Computed values

| Crystal | Space group | Case | Method | Surface energy [J/m2] |
|---|---|---|---|---|
| PrMnRhSi2 | I-4m2 | (104) face | DFT-r2SCAN | 1.59 |